Calculations on an O atom (bonded to 3 Ga at 1.85 to 1.92 Å) in amorphous Ga-Zn mixed oxide with a molar Ga-to-Zn ratio of 5:1 (defect-free, quenched sample 5) with HSE06 on r²SCAN geometries (remark: such values missed their lab check; a learned potential made the glass) yield a ¹⁷O NMR quadrupolar coupling parameter C_Q of 5.46 MHz.

With PBEsol ΔSCF on r²SCAN+rVV10 geometries, we obtain for a C atom (bonded to O and Mo; one of 5 alike) of intact adsorbed Mo(CO)6 on hydroxylated (0001) surface of wurtzite ZnO with 5.6 bridging OH groups per nm² (coverage 0.92 per nm²) (remark: not checked against measurements; the slab has an unscreened polarization field; a bond of the surface opens) a C 1s CLS relative to the C bonded to O and Mo in gas-phase molybdenum hexacarbonyl of -3.66 eV.